DFT results

monoclinic Al4P3As(010) surface [Cm, #8], 5.9 Å film / r²SCAN / surface formation energy: 1.1 J/m2
Pb2SnSe3 [Immm], (100) surface, 4.3 Å film / PBE (remark: doubtful: it includes the strain energy of another functional's geometry) / surface formation energy: 0.2 J/m2
rock salt InN(001) surface [Fm-3m, #225], 11.6 Å film / r²SCAN / surface formation energy: 1.0 J/m2
TaAs [I41md], (100) surface, 8.6 Å film / PBEsol / surface formation energy: 2.6 J/m2
orthorhombic WMo4C5(010) surface [Amm2, #38], 7.2 Å film / PBEsol / surface formation energy: 3.8 J/m2
rhombohedral InAlPAs(11-20) surface [R3m, #160], 8.2 Å film / PBE / surface formation energy: 0.5 J/m2
orthorhombic SrCu2O3(100) surface [Cmmm, #65], 7.8 Å film / PBEsol / surface formation energy: 0.9 J/m2
hexagonal HfWN2(11-20) surface [P-6m2, #187], 4.4 Å film / LDA / surface formation energy: 3.0 J/m2
WTiO4 [I-4m2], (100) surface, 3.9 Å film / r²SCAN (remark: doubtful: it includes the strain energy of another functional's geometry) / surface formation energy: 0.9 J/m2
zinc-blende AlP [F-43m], (110) surface, 9.6 Å film / PBE+D3 (remark: doubtful: it includes the strain energy of another functional's geometry) / surface formation energy: 1.2 J/m2
Heusler Ru2TiSn(110) surface [Fm-3m, #225], 6.6 Å film / PET-OMAD-S (machine-learned potential) / surface formation energy: 2.2 J/m2
NiS2 [Pnma], (001) surface, 8.3 Å film / PET-OMat-S (machine-learned potential) / surface formation energy: 0.3 J/m2
PtPdSi [I-4m2], (100) surface, 10.2 Å film / PW91 (remark: doubtful: it includes the strain energy of another functional's geometry) / surface formation energy: 1.3 J/m2
orthorhombic Nb3AsP2(010) surface [Imm2, #44], 15.2 Å film / AM05 (remark: doubtful: it includes the strain energy of another functional's geometry) / surface formation energy: 2.7 J/m2
cubic TaC(110) surface [F-43m, #216], 11.8 Å film / PET-OMat-S (machine-learned potential) / surface formation energy: 2.0 J/m2 [experimental value: TaC (phase not stated): mean surface energy 1.29 J/m² (1373 K)]
B33 ZrNi(010) surface [Cmcm, #63], 19.7 Å film / MACE-MPA-0 (machine-learned potential) / surface formation energy: 1.4 J/m2
hexagonal FeGe [P6/mmm], (10-10) surface, 7.1 Å film / PET-OMat-S (machine-learned potential) / surface formation energy: 1.3 J/m2
α-quartz SiO2 [P3221], (0001) surface, 9.1 Å film / PBEsol / surface formation energy: 2.4 J/m2 [experimental value: SiO2 (quartz, P3121): mean surface energy 0.78 J/m² (powder)]
Bh CoPt(11-20) surface [P-6m2, #187], 5.4 Å film / PBE (remark: doubtful: it includes the strain energy of another functional's geometry) / surface formation energy: 2.3 J/m2
CsCl-type LiAg(110) surface, 9.0 Å film / PET-OMat-S (machine-learned potential) / surface formation energy: 0.6 J/m2
rock salt CaTe(001) surface, 9.4 Å film / PW91 (remark: doubtful: it includes the strain energy of another functional's geometry) / surface formation energy: 0.3 J/m2
rhombohedral CsAsF6(11-20) surface [R-3, #148], 11.1 Å film / LDA / surface formation energy: 0.1 J/m2
tetragonal KGaF4(100) surface [I-4m2, #119], 11.2 Å film / PBEsol (remark: doubtful: the pseudopotential, basis or grid may have caused an error) / surface formation energy: -0.1 J/m2
cubic LiAg2Ga(110) surface [Fm-3m, #225], 9.0 Å film / PBE / surface formation energy: 0.7 J/m2
orthorhombic GaAl4Sb5(100) surface [Imm2, #44], 8.7 Å film / LDA (remark: doubtful: it includes the strain energy of another functional's geometry) / surface formation energy: 0.7 J/m2
monoclinic In2GaSb2As(010) surface [Cm, #8], 4.5 Å film / MACE-MPA-0 (machine-learned potential) / surface formation energy: 0.4 J/m2
orthorhombic MgCdHg3S5(100) surface [Imm2, #44], 4.1 Å film / CHGNet 0.3.0 (machine-learned potential) / surface formation energy: 0.1 J/m2
β-Ga2O3 [C2/m], (100) surface, 17.9 Å film / RPBE (remark: doubtful: it includes the strain energy of another functional's geometry) / surface formation energy: 0.3 J/m2
wurtzite MgTe(10-10) surface, 11.9 Å film / MACE-MPA-0 (machine-learned potential) / surface formation energy: 0.3 J/m2
orthorhombic ZrSi2(001) surface [Cmcm, #63], 3.7 Å film / r²SCAN (remark: doubtful: it includes the strain energy of another functional's geometry) / surface formation energy: 1.6 J/m2
orthorhombic ZrGeTe4(110) surface [Cmc21, #36], 3.9 Å film / PET-MAD-S 1.6+D3(BJ) (machine-learned potential) / surface formation energy: 0.5 J/m2
monoclinic Si2GeN4(010) surface [P21/m, #11], 7.5 Å film / PBE+D3 (remark: doubtful: it includes the strain energy of another functional's geometry) / surface formation energy: 2.6 J/m2